When the reaction B-O + NH3 → B-NH2 + H-O of one molecule with one B-O bond in BPSG dielectric containing three boron and two phosphorus atoms per 14 silicon atoms (represented by Si₂₈B₆P₄O₇₅) (one typical site, bond length 1.35 Å, attacked B bound to 3 O, leaving O bound to 1 B and 1 Si with a bond angle of 149°, in the transition state) is calculated with r²SCAN+rVV10 (remark: the glass is a bond-switching model), the QTAIM charge of the attacked B center is 2.40 e, the atoms-in-molecules (AIM) net charge of the leaving oxygen is -1.50 e, the Bader charge of the molecule-derived N is -1.51 e and the QTAIM charge of the transferred H atom is 0.61 e. When kingstonite (Rh₃S₄) (r2SCAN-optimized geometry with lattice parameters c < a < b) is calculated with r²SCAN, the product of bulk resistivity and electron mean free path ρ_0λ (constant λ, conductivity averaged over directions) is 64.9 ×10⁻¹⁶ Ω m². We ran RPBE on a single Ru adatom on W(110) with 0.25 ML Ti substituted into the top layer (remark: the same calculation in r2SCAN+rVV10 missed its lab check on metal adatoms; the added element's arrangement is assumed) and found that its E_ad, free-atom reference (negative for exothermic adsorption) is -6.306 eV. When the aqueous cleavage of the Sn-O bond of Sn(OH)3-OZn(OH)(H2O)2 (a cluster model of an oxide of In, Ga, Zn or Sn, such as IGZO or ITO) by water (3 further explicit waters, in pure water, hydrolysis) is calculated with r²SCAN-D4/SMD//B3LYP-D4 (remark: this method missed its lab check; includes the metal's uptake of water; the metal may hold too few waters; forms with a further bridge, which can be much lower, were left out), the G(reactant complex) − G(separated reactants) at 25 °C is -114.2 kJ/mol, the G(TS) − ΣG(isolated reactants) for Sn–O bond cleavage at 25 °C is -60.6 kJ/mol and the Gibbs free energy change from the separated reactants to the product complex at 25 °C is -69.0 kJ/mol. When the gas-phase reaction AuMe3(NH3) → AuMe3 + NH3 is calculated with a collision-limit estimate on PBE0-D3(BJ) (remark: not checked against measurements), the log10(k∞,max/s⁻¹) at 200 °C is 5.4, the log10(k∞,max/s⁻¹) at 300 °C is 7.5 and the log10(k∞,max/s⁻¹) at 400 °C is 9.0. We ran HISS on an O vacancy near the interface of amorphous Al2O3 on amorphous InGaZnO4 (1.5 Å into the amorphous InGaZnO4 from interface 1) (remark: one site in one model; a metastable level in HSE06; the glass itself may hold the carrier; a nearby site is lower; a lower state of another sort isn't counted; the carrier is trapped on other atoms nearby; a lower structure may be missing; the same calculation in HSE06 missed its lab check) and found that its trap energy E_T − E_V for the +2/+1 transition, with respect to the a-InGaZnO₄ valence band is 3.46 eV. We ran B2GP-PLYP-D3(BJ)//ωB97X-D3(BJ) on the gas-phase electron-impact dissociative ionization TeH(SH) + e⁻ → SH⁺ + TeH + 2e⁻ (remark: not checked against measurements) and found that its 0 K thermochemical limit for the reaction is 12.35 eV. When the sigma-17 [001] symmetric tilt boundary on (410) in face-centred cubic Cu is calculated with r²SCAN, the minimum Cu-Cu distance is 2.31 Å. When the reaction [C5H6O2]H* + Ru(EtCp)(dmpd) → [C5H6O2]Ru(EtCp)* + Hdmpd (Ru(EtCp)(dmpd) = (2,4-dimethylpentadienyl)(ethylcyclopentadienyl)ruthenium) at a full inhibitor layer of acetylacetone (enol) (bound by Hacac → C5H7O2* + ½ H2; 2.5 per nm²) on bare Ru(0001) (1.57 nm² cell) is calculated with rev-vdW-DF2//r²SCAN+rVV10 (remark: not checked against measurements; the top may be a constrained point on the way into the layer), the ΔE‡ relative to the separated reactants is 1.34 eV. When the gas-phase reaction CoCp(CO)(OH2) → CoCp(OH2) + CO is calculated with a collision-limit estimate on r²SCAN-D4//PBE0-D3(BJ) (remark: not checked against measurements; a ground state's spin is unsure), the log10(k∞,max/s⁻¹) at 200 °C is -3.2, the log10(k∞,max/s⁻¹) at 300 °C is 0.4 and the log10(k∞,max/s⁻¹) at 400 °C is 2.9. We ran r²SCAN+rVV10//rev-vdW-DF2 on loss of the cyclic CCHCHCHCHCH ligand from adsorbed Mo(cyclo-CCHCHCHCHCH) to the Mo(111) surface, leaving Mo* (remark: this method puts whole depositions too far uphill) and found that its reaction energy relative to isolated adsorbed species, without coadsorbate interactions is 0.70 eV. We ran DFT-LDA on P21/c-phase ZrO₂ with 6.25% of the cation sites taken by Sc and 3.12% of the anion sites taken by F (fully relaxed, single Zr₃₀Sc₂O₆₂F₂ SQS) and found that its mean strain-clamped static permittivity, electronic plus ionic is 18.9, its minimum principal static dielectric constant (clamped, constant strain) is 15.8, its middle eigenvalue of the static dielectric tensor at fixed strain is 19.8 and its highest principal static relative permittivity at constant strain is 21.3. When the gallium–palladium neutral-atom pair in isolation (lowest-lying state found, central collision (b = 0), energy in the centre-of-mass frame) is calculated with scalar-relativistic ωB97M-V (remark: not checked against measurements), the closest-approach distance at 1000 eV is 0.621 Å and the closest-approach distance at 3000 eV is 0.4499 Å. We ran transition-state theory on optB88-vdW//r²SCAN+rVV10 on the reaction O-H* + Mo(NMe2)4 → O-Mo(NMe2)3* + HNMe2 (Mo(NMe2)4 = tetrakis(dimethylamido)molybdenum) at a full inhibitor layer of bis(dimethylamino)dimethylsilane (bound by SiMe2(NMe2)2 + H* → SiC4H12N* + C2H7N; 1.8 per nm²), less one molecule per cell, on amorphous Al2O3 with 7.2 OH per nm² (1.11 nm² cell, gas at 10 Pa) (remark: not checked against measurements; an unconfirmed saddle; its electronic state is in doubt; one patch of a glass that a learned potential made; the slab has a lower form; with estimated vibrations) and found that its base-10 logarithm of the per-site net rate in s⁻¹ at 150 °C, assuming no competing reactions is 4.1, its base-10 logarithm of the per-site net rate in s⁻¹ at 250 °C, assuming no competing reactions is 3.0 and its base-10 logarithm of the per-site net rate in s⁻¹ at 350 °C, assuming no competing reactions is 1.6. We ran r²SCAN+rVV10 on O₂ adsorbed on the clean NiAl(110) surface (coverage 1.08 per nm², reacted: split into 2 × O (on Al and Ni), 1 O-O bond opened) and found that its adsorbate Bader charge (all original atoms) is -3.15 e, its change in work function on adsorption (ΔΦ) is 0.13 eV and its modulus of the adsorbate's Hirshfeld-projected spin magnetic moment is 0.00 μ_B. We ran CCSD(T)//ωB97X-D3(BJ) on the gas-phase dissociative ionization e⁻ + SiEt2Cl2 → SiEtCl2⁺ + C2H5 + 2 e⁻ (remark: not checked against measurements) and found that its 0 K thermochemical limit for the reaction is 11.00 eV. We ran ωB97X-D3(BJ) on gaseous Si(iPr)4⁺ (doublet, cation of: tetraisopropylsilane) and found that its stockholder (Hirshfeld) charge on Si is 0.45 e, its least positive Hirshfeld charge on one isopropyl ligand is 0.06 e, its most positive Hirshfeld charge on one isopropyl ligand is 0.38 e, its Hirshfeld spin density on Si is 0.17, its lowest Hirshfeld spin population on one isopropyl ligand is 0.06 and its highest Hirshfeld spin population on one isopropyl ligand is 0.70. We ran optB88-vdW//rev-vdW-DF2 on CCF on Ir(111) (remark: the same calculation in rev-vdW-DF2 missed its lab check) and found that its reaction energy to form it from the gases CH₄, HF and H₂ is 3.53 eV. We ran CCSD(T)//PBE0-D3(BJ) on the gas-phase reaction GeH3(OH) → GeH2 + H2O (remark: not checked against measurements) and found that its one-step enthalpy of the transition state relative to the reactants at 298 K is 243.0 kJ/mol. We ran LC-ωPBE-D3(BJ)/SMD//B3LYP-D4 with no outer waters on the aqueous conversion of [Cd(HO2)3(H2O)2]⁻ (distorted trigonal bipyramidal, singlet, ligand bound by 3 O, protonated at O ×3) to [Cd(HO2)3(H2O)]⁻ (tetrahedral, singlet, ligand bound by 3 O, protonated at O ×3) (balanced by liquid water; ligand, in any protonation state: peroxide) (remark: not checked against measurements) and found that its standard ΔG at 25 °C is -4.3 kJ/mol. We ran HSE06 ΔSCF on r²SCAN+rVV10 geometries on a C atom (bonded to 3 H and C; one of 6 alike) of gaseous tris(acetylacetonato)aluminium (Al(acac)3) (one molecule in free space) (remark: its lab check passed, but lacked some of these elements) and found that its C 1s BE (vs. E_vac, one-point calibration to experiment) is 290.49 eV and its C 1s binding energy shift relative to C bonded to 4 H in gas-phase CH₄ is -0.36 eV. When an O atom (bonded to 4 Zn; 3.65 Å from the defect) at an O vacancy holding one H (charge -1; as H on metal; the missing O was bonded to 1 Ga and 3 Zn; nearest metals Ga at 1.8 Å, Zn at 1.9 Å, Zn at 2.2 Å, Zn at 2.6 Å and Zn at 3.3 Å) in amorphous InGaZnO_x (In/Ga/Zn molar ratio 1/3/6) is calculated with LAK on r²SCAN geometries (remark: such values missed their lab check; a learned potential made the glass; metals trap two of the electrons, and in HSE06 such forms are almost never as stable as charge +1), the ¹⁷O NMR quadrupolar coupling parameter C_Q is 2.32 MHz. When the aqueous cleavage of the Si-O bond of Si(CH3)3-OSi(OH)3 (a cluster model of a silylated oxide or low-k film) by water (helped by HF) (direct mechanism with no adduct intermediate, 3 additional explicit waters, etchant concentration 1 mol/L) is calculated with ωB97M-V/SMD//B3LYP-D4 (remark: this method missed its lab check), the E_el(reactant complex) − E_el(separated reactants) is -51.2 kJ/mol, the electronic energy of the transition state relative to the separated reactants (Si-O forms, Si-O breaks and H transfer) is 32.4 kJ/mol and the ΔE_elec of the product complex vs. separated reactants is -28.2 kJ/mol. When the reaction Ga-O-H* + Hf(NMe2)4 → Ga-O-Hf(NMe2)3* + HNMe2 (next cycle's ligand exchange; following O-H* + GaMe3 → O-GaMe2* + CH4 and then O-GaMe2* + H2O → O-GaMe(OH)* + CH4 and then O-GaMe(OH)* + H2O → O-Ga(OH)2* + CH4; the grafted Ga is bonded to one O and one OH of the surface) on α-cristobalite SiO₂(101) with 4.9 single Si-OH groups per nm² (surface cell area 1.63 nm²) is calculated with r²SCAN+rVV10 (remark: this method missed its lab check on barriers; a barrierless path may exist; a lower path may exist; other bonds change too), the reaction barrier referenced to the starting point of the path is 0.44 eV, the ΔE_TS with reactants at infinite separation as reference is -1.65 eV, the reverse activation barrier measured from the adsorbed final state is 1.38 eV and the overall kinetic barrier for reaction and desorption (largest cumulative climb between any state and a later one) is 1.70 eV. We ran ωB97M-V//ωB97X-D3(BJ) on the gas-phase dissociation Zn(MeCp)2⁺ → Zn(MeCp)⁺ + MeCp (remark: not checked against measurements) and found that its 0 K dissociation energy is 2.73 eV. When the band of the skeletal bend at Mo bonded to Cl and four O (mixed with the skeletal bend at Hf bonded to seven O; one mode per cell) at the reacting site after the step MoO2Cl2 → MoO2Cl* + Cl* on adsorbate-free monoclinic HfO₂(-111) (1.3 nm² supercell) is calculated with GGA-PBEsol (remark: not checked against measurements; the product may have lower forms; rough, from few k-points), the in-plane IR intensity per cell (x + y) is 13 km/mol. We ran r²SCAN on interstitial Be (Beᵢ) diffusion in wurtzite gallium nitride (path: the lowest for long-range travel within one plane, charge +2) (remark: a rival form or path lies close; not checked against measurements) and found that its lowest principal value of the migration dipole tensor, P_saddle − ⟨P_ground⟩ with the ground state averaged over its orientations (positive when it dilates the lattice) is -1.3 eV, its middle eigenvalue of ΔP = P_saddle − ⟨P_ground state⟩, with ⟨ ⟩ the average over orientations (positive for lattice expansion) is -1.3 eV and its highest principal value of the activation elastic dipole tensor (saddle point minus orientation-averaged ground state, positive for expansion) is 0.6 eV. When the gas-phase reaction Ru(C5Me5)2 → Ru(C5Me5) + C5Me5 is calculated with PBE0-D3(BJ) (remark: not checked against measurements), the bond dissociation energy at 298 K (as an enthalpy) is 578.0 kJ/mol and the molar reaction entropy Δ_rS_m at 298 K and 1 bar is 283 J/(mol K). We ran LAK on r²SCAN geometries on an O atom (bonded to 1 In, 2 Ga and 1 Zn; 3.52 Å from the defect) at interstitial H (charge +1; as a hydroxyl; nearest metals Ga at 2.4 Å, Zn at 2.6 Å, In at 2.7 Å, Ga at 2.8 Å and In at 2.9 Å) in amorphous In-Ga-Zn oxide (In:Ga:Zn = 2:2:1) (remark: such values missed their lab check; a learned potential made the glass) and found that its ¹⁷O NMR quadrupolar coupling parameter C_Q is -2.36 MHz. When MgNiGe (Pnma) (averaged over orientations, single crystal with fully diffuse surfaces) is calculated with RPBE + a Boltzmann size-effect model (remark: not checked against measurements; its bulk resistivity comes from a calculation that missed its lab check), the electrical resistivity as a 5 nm thin film at 295 K is 38.9 uOhm cm, the electrical resistivity as a 10 nm thin film at 295 K is 30.6 uOhm cm, the electrical resistivity as a 20 nm thin film at 295 K is 26.2 uOhm cm and the electrical resistivity as a 50 nm thin film at 295 K is 23.6 uOhm cm. When the aqueous conversion of [Al(HO2)3(H2O)3] (octahedral, singlet, ligand bound by 3 O, protonated at O ×3) to [Al(HO2)3(H2O)2] (trigonal bipyramidal, singlet, ligand bound by 3 O, protonated at O ×3) (balanced by liquid water; ligand, in any protonation state: peroxide) is calculated with ωB97M-V/SMD//B3LYP-D4 with no outer waters (remark: not checked against measurements), the standard ΔG at 25 °C is -5.3 kJ/mol. When the argon–vanadium neutral-atom pair in isolation (most stable electronic state found within the spin-unrestricted approach) is calculated with scalar-relativistic MP2 (remark: unlike r2SCAN's), the difference between the numbers of majority- and minority-spin electrons at 0.8 Å is 1, the difference between the numbers of majority- and minority-spin electrons at 1.3 Å is 3 and the difference between the numbers of majority- and minority-spin electrons at 1.4 Å is 3.